DFT results

GGA-PBEsol predicts that the (100) facet of Zr2PtSi2Ge (#31) (4.0 Å film) has an average DOS within approximately ±0.2 eV of the Fermi level of 0.696 states/eV per atom.
HSEsol gives a 2D sheet of BiTeSe4 (#2) (3 layers) an average DOS within approximately ±0.2 eV of the Fermi level of 0.488 states/eV per atom.
HSE06 hybrid DFT gives the (11-20) facet of Sc4Ir3Ag (#166) (6.8 Å film) an average DOS within approximately ±0.2 eV of the Fermi level of 0.527 states/eV per atom.
r2SCAN meta-GGA gives the (100) facet of Pd2Si (#129) (3.7 Å film) an average DOS within approximately ±0.2 eV of the Fermi level of 0.337 states/eV per atom.
GGA-PBEsol gives the (11-20) surface of Sc4C2SbTe (P-6m2) (8.6 Å film) (remark: doubtful: this method may have relaxed the cell to another structure than the given one) an average DOS within approximately ±0.2 eV of the Fermi level of 0.310 states/eV per atom.
r2SCAN meta-GGA gives the (110) surface of RuRhZnSn (F-43m) (6.5 Å film) an average DOS within approximately ±0.2 eV of the Fermi level of 0.604 states/eV per atom.
r2SCAN+SOC gives the (100) facet of Pt2CuAl (#139) (6.0 Å film) an average DOS within approximately ±0.2 eV of the Fermi level of 0.383 states/eV per atom.
r2SCAN+rVV10 gives the (10-10) surface of Y2RhGa3 (P63/mmc) (4.7 Å film) an average DOS within approximately ±0.2 eV of the Fermi level of 0.823 states/eV per atom.
GGA-PBEsol predicts that the (110) surface of GdRhSi (Pnma) (3.7 Å film) has an average DOS within approximately ±0.2 eV of the Fermi level of 0.777 states/eV per atom, a DOS spin polarization near E_F of -21.40 % and a highest spin moment of any atom of 6.991 μB.
vdW-DF-cx predicts that the (110) facet of MoRh2Al (#123) (9.9 Å film) has an average DOS within approximately ±0.2 eV of the Fermi level of 0.800 states/eV per atom.
r2SCAN+SOC gives the (100) facet of Ca2Pd3 (#127) (10.5 Å film) an average DOS within approximately ±0.2 eV of the Fermi level of 0.367 states/eV per atom.
GGA-PBEsol predicts that a thin film exposing the (10-10) face of Ti6NiAs2 (about 12 Å thick (on the ordered crystal's own axes)) has an average DOS within approximately ±0.2 eV of the Fermi level of 0.946 states/eV per atom, a DOS spin polarization near E_F of 11.96 % and a highest spin moment of any atom of 0.594 μB.
r2SCAN meta-GGA gives LuCuSi (#194) an average DOS within approximately ±0.2 eV of the Fermi level of 0.336 states/eV per atom.
rMS-RPBEl gives the (110) facet of ordered ScAs0.5Sb0.5 (#123) (14.0 Å film) an average DOS within approximately ±0.2 eV of the Fermi level of 0.099 states/eV per atom.
N12 predicts that the (110) surface of HfZr2Ti2N5 (I4mm) (6.6 Å film) has an average DOS within approximately ±0.2 eV of the Fermi level of 0.408 states/eV per atom.
GGA-PBEsol gives a thin film exposing the (110) face of Au5CuBi4 (about 12 Å thick, with Sb for the outermost Bi) an average DOS within approximately ±0.2 eV of the Fermi level of 0.496 states/eV per atom.